[PBEsol] Pt diffusion along the (10-11)[1-210] symmetric tilt grain boundary in hcp Ru (remark: the same calculation in r2SCAN missed its lab check): energy of substitutional Pt above the most favourable Pt configuration there = 0.00 eV, excess energy of the Pt_Ru–V_Ru defect complex over the most favorable Pt state there = 1.86 eV
[r2SCAN] bulk diffusion of Pt in Cu (remark: this method missed its lab check): energy of substitutional Pt above the most favourable Pt configuration there = 0.00 eV, excess energy of the Pt_Cu–V_Cu defect complex over the most favorable Pt state there = 1.12 eV